{"compound": "a shorted capacitor of wurtzite AlN (0001) between Pt(111) electrodes", "system": "8 cation planes thick, fcc Pt strained to fit the film, abrupt single-domain model, with 1/3 N removed and 1/3 O added for each outermost cation at its top interface", "method": "RPBE on r²SCAN+rVV10 geometries", "remark": "not checked against measurements; an electrode reconstructed", "difference between the polarities in the two interfaces' mean electron barrier (polarized up minus down) [eV]": -0.33, "energy difference between the polarities (polarized up minus down) [J/m²]": 0.36}
{"compound": "3C-SiC", "space_group": "F-43m", "system": "Ni_Si defect, 3C polytype, charge +1, spin 1/2, about C3v symmetry, nucleus: Si with 4 C at 1.87 to 1.89 Å, 3.13 Å from the atom with the most spin, mean of 3 alike", "method": "DD-PBE0 on HSE06 geometries", "remark": "the isotropic part lacks core polarization", "isotropic ²⁹Si hyperfine coupling a [MHz]": -11.6, "axial ²⁹Si hyperfine coupling b (A∥ = a + 2b) [MHz]": -2.08}
{"compound": "Ga–Sc co-doped polar o-phase Hf0.5Zr0.5O2 (Pca2_1) with Ga on 3.12% and Sc on 3.12% of cation sites, compensated by vacancies on 1.56% of O sites", "system": "stress-free, Hf15Zr15GaScO63 SQS supercell, one configuration", "method": "r²SCAN+rVV10", "remark": "not checked against measurements", "mean optical permittivity": 4.85}
{"compound": "O interstitial in 3:1:1 (In:Ga:Zn) amorphous In-Ga-Zn oxide", "system": "charge -2, as an oxide ion, with O bonded to Ga at 1.96 Å, Zn at 2.23 Å, In at 2.23 Å, In at 2.23 Å", "method": "r2SCAN", "remark": "a learned potential made the glass", "highest harmonic wavenumber of the defect's atoms, with the host held [cm-1]": 475, "Bader charge of that O [e]": -1.30}
{"compound": "Ni3Si", "space_group": "Pm-3m", "system": "interstitial Br, most stable site, Br takes a site of Si and pushes that atom out, Br next to 10 Ni, one Si atom moved from its own site to a site of Ni, host Ni displaced off the lattice sites, Br taken from HBr with release of H2", "method": "RPBE on rescaled r²SCAN geometries", "remark": "not checked against measurements; the small cell strains the interstitial, raising its energy", "solution energy (without zero-point energy) [eV]": 7.68, "solution energy (with zero-point energy from r2SCAN) [eV]": 7.69}
{"compound": "OH-terminated amorphous InGaZnO4 (6.9 OH nm⁻²)", "system": "band of the bend of OH bonded to Ga and In (mixed with the bend of OH bonded to two Zn; the 3rd highest in wavenumber of 3 such; one mode per cell) at the reacting site after the step O-H* + AlMe3 → O-AlMe2* + CH4, cell area 1.2 nm²", "method": "PBEsol", "remark": "not checked against measurements; one small patch, and a learned potential made the glass; the product may have lower forms", "infrared intensity (per cell, field normal to the surface) [km/mol]": 0.2}
{"compound": "gaseous Sn(OH)(Me-amd)", "system": "name: (N,N'-dimethylacetamidinato)(hydroxo)tin", "method": "binary-encounter-Bethe (BEB) theory on Hartree-Fock orbitals with an ωB97M-V threshold", "remark": "not checked against measurements", "total electron-impact ionization cross section at 8 eV [Å²]": 0.0129}
{"compound": "amorphous InGaZnO_x (In/Ga/Zn molar ratio 4/1/1)", "system": "Zn atom (bonded to 5 O at 2.03 to 2.15 Å), quenched sample no. 7, free of defects", "method": "LAK on r²SCAN geometries", "remark": "such values missed their lab check; a learned potential made the glass", "quadrupole coupling C_Q of ⁶⁷Zn [MHz]": -18.7}
{"compound": "an As vacancy with added F near the interface of Al2O3 on cation-terminated In0.5Ga0.5As(001)", "system": "2.0 Å into the In0.5Ga0.5As from interface 1, the upper cation-terminated (001) face of In0.5Ga0.5As against Al2O3", "method": "r2SCAN", "remark": "one site in one model; not checked against measurements", "binding energy (positive if bound) relative to a free F atom (charge +2 before and after) [eV]": 5.65}
{"compound": "HfF4(100)", "system": "ligand transfer F* + CH3COOH → CH3COO* + HF, which hands CH3COO to a top Hf atom (originally bonded to 6 F), 1.52 nm² surface cell", "method": "r²SCAN+rVV10", "remark": "this method missed its lab check on barriers", "activation barrier (from the adsorbed state) [eV]": 1.15, "transition-state energy (relative to the separated reactants) [eV]": -0.76, "reverse barrier (from the adsorbed products) [eV]": 0.30}
{"compound": "polar orthorhombic (Pca21) HfO2 with Be on 3.12% of the cation sites and compensating vacancies on 1.56% of the O sites", "system": "(111) film at 0% biaxial strain, one quasi-random Hf31BeO63 cell, lowest unconstrained path found for polarization reversal in 32 formula units", "method": "LDA", "remark": "not checked against measurements", "switching barrier [meV per formula unit]": 40.8}
{"compound": "NO adsorbed on Rh(111) precovered with 2.5 Me-amd per nm²", "system": "1.57 nm² cell, Me-amd: N,N'-dimethylacetamidinate", "method": "r²SCAN+rVV10//rev-vdW-DF2", "remark": "the same calculation in rev-vdW-DF2 missed its lab check on clean surfaces; the slab's lower magnetic state isn't used", "adsorption energy (negative if bound) [eV]": -3.00}
{"compound": "amorphous InGaZnO_x (In/Ga/Zn molar ratio 1/4/1)", "system": "Ga atom (bonded to 4 O; 3.00 Å from the defect) at an O vacancy (charge 0; the missing O was bonded to 2 Ga and 1 Zn; nearest metals Ga at 1.5 Å, Ga at 1.6 Å, Zn at 2.7 Å, Ga at 3.0 Å and Ga at 3.5 Å)", "method": "r2SCAN", "remark": "such values missed their lab check; a learned potential made the glass", "quadrupole coupling C_Q of ⁷¹Ga [MHz]": -12.6, "field-gradient asymmetry η": 0.43}
{"compound": "hexagonal TaN", "space_group": "P-6m2", "system": "vanadium hopping between interstitial positions", "method": "r2SCAN", "Bader charge of V (in the lowest state) [e]": 0.36, "magnetic moment of V (in the lowest state) [μB]": 0, "relaxation volume (in the lowest state) [Å³]": 18.6, "shortest V-N distance (in the lowest state) [Å]": 1.70}
{"compound": "amorphous HfO2 surface at a coverage of 6.7 OH per nm²", "system": "C atom (bonded to N and 3 C) of intact adsorbed tBuNH2, θ = 0.84 nm⁻²", "method": "PBEsol ΔSCF on r²SCAN+rVV10 geometries", "remark": "its lab check passed, but had no case like this; one small patch, and a learned potential made the glass", "core-level C 1s binding energy (from the vacuum level of the adsorbate-free surface, calibrated to one measured line) [eV]": 291.05}
{"compound": "4-atom Ta cluster on the bare RuAl(110) surface", "system": "not reacted with the substrate", "method": "PBEsol", "remark": "the same calculation in r2SCAN+rVV10 missed its lab check", "energy of the heaped or upright form less the flat-lying form [eV]": 2.05}